DFT results

Within r2SCAN+rVV10 with HSE06 band edges, the P6₃/mmc BN(0001)/P4₂/mnm MnO₂(101) heterointerface is found to have a valence band lineup (BN measured from MnO₂) of 0.544 eV and a conduction band lineup (BN measured from MnO₂) of 4.29 eV.